{"compound": "Y3Ni7Al2", "space_group": "R-3m", "method": "r2SCAN", "V/N [Å³/atom]": 14.9}
{"compound": "cubic Laves phase NaPt2", "method": "r2SCAN", "modulus of rigidity [GPa]": 72.5, "modulus of elasticity in tension [GPa]": 185, "ν": 0.28, "density ρ [g/cm³]": 13, "bulk modulus [GPa]": 140, "universal anisotropy": 0.28}
{"compound": "Ni4RhPt", "space_group": "P4/mmm", "method": "r2SCAN", "mean Bader effective charge QB of Ni [e]": 0.15, "mean Bader effective charge QB of Rh [e]": -0.19, "mean Bader effective charge QB of Pt [e]": -0.40}
{"compound": "akimotoite (MgSiO3)", "space_group": "R-3", "method": "r²SCAN shifted to the HSE06 gap", "direct absorption onset at α = 1 μm⁻¹ [eV]": 8.27, "calculated absorption edge offset above Eg [eV]": 0.13, "direct absorption onset at α = 10 μm⁻¹ [eV]": 8.81, "direct contribution to the absorption coefficient at 589 nm [per μm]": 0.00, "ideal PCE at 0.5 μm absorber thickness (direct transitions only) [%]": 0.0}
{"compound": "BaSbO2F", "space_group": "Cmcm", "method": "HSE06", "calculated bandgap [eV]": 4.00}
{"compound": "Rb5UO5", "space_group": "C2/m", "method": "r²SCAN+U", "mean atoms-in-molecules (AIM) basin volume for Rb [Å³]": 40.7, "mean atoms-in-molecules (AIM) basin volume for U [Å³]": 14.1, "mean atoms-in-molecules (AIM) basin volume for O [Å³]": 17.9}
{"compound": "Tl2Sn3Te4", "space_group": "C2/m", "method": "r²SCAN+rVV10", "V/N [Å³/atom]": 34.2}
{"compound": "La2AgAuGe2", "space_group": "P-6m2", "method": "r2SCAN", "n(La 5d) per atom summed over filled states": 2.0, "lanthanum 5d band centre (filled states only, Fermi level at zero) [eV]": -2.79, "n(La 4f) per atom summed over filled states": 0.2, "lanthanum 4f band centre (filled states only, Fermi level at zero) [eV]": -1.95, "n(Ag 4d) per atom summed over filled states": 9.7, "silver 4d band centre (filled states only, Fermi level at zero) [eV]": -5.55}
{"compound": "Ti2Ni2Sn", "space_group": "Cmmm", "method": "r2SCAN", "CIELAB lightness L*": 78, "CIELAB a* (+ red, − green)": 3, "b* (CIELAB color)": -2, "colour coordinate C* (CIELAB)": 3}
{"compound": "GdPSe2S2", "space_group": "P-1", "method": "r²SCAN+rVV10", "effective mass of electrons at an angle of 16° to the crystallographic b axis [m_0]": 0.80, "me* (24° from a*) [m_0]": 1.0, "me* at 19° from c [m_0]": 2.9}
{"compound": "Ac4Ni3FeO12", "space_group": "P-1", "system": "Mössbauer hyperfine parameters of 57Fe", "method": "r2SCAN", "iron isomer shift referenced to α-Fe foil [mm/s]": 0.19, "Fe quadrupole splitting [mm/s]": 0.06, "Fe spin moment (atomic sphere) [Bohr magnetons]": 3.41}
{"compound": "Sc2Rh5SiB2", "space_group": "P4/mbm", "method": "r2SCAN", "wavelength at the reflectance minimum [nm]": 420, "dip reflectivity R_dip [%]": 41}